First-principles data

Within r2SCAN+rVV10, a Si atom (bonded to 3 H and N; one of 2 alike) of intact adsorbed trisilylamine on bare monoclinic HfO2(-111) (coverage 0.76 per nm²) (remark: at best metastable, as a reacted form is lower) is found to have a shortest bond length Si-H of 1.48 Å, a longest bond length Si-H of 1.49 Å, a bond length Si-N of 1.77 Å and a height above the adsorbate-free surface's top heavy atom of 1.7 Å.